Calculated properties

When the carbon-magnesium pair (CO–MgHf) in m-HfO₂ is calculated with HSE06 (remark: the host may rearrange around C_O–Mg_Hf(+4); C_O–Mg_Hf(+4) may not be converged; shallow levels aren't counted), the highest stable charge is 4 e.